{"formula": "Sr₃Ru₂O₉", "sg": "R3̄m, No. 166", "xc": "DFT-r2SCAN", "net moment [μB per atom]": 0.0}
{"formula": "Ca2BiI", "sg": "P-6m2", "xc": "r²SCAN+rVV10", "net moment [μB per atom]": 0.0}